First-principles data

Compound & Symmetry & Method & Result \\
\hline
Li4Sr4AsP3 & Pm & DFT (PBEsol) & average nearest-neighbor distance around As (CN = 9) 2.966 angstrom; average nearest-neighbor distance around P (CN = 9) 2.938 angstrom \\
Bi₃Nb₄Sc₄As & Amm2, No. 38 & r2SCAN meta-GGA & average nearest-neighbor distance around As (CN = 9) 2.885 angstrom \\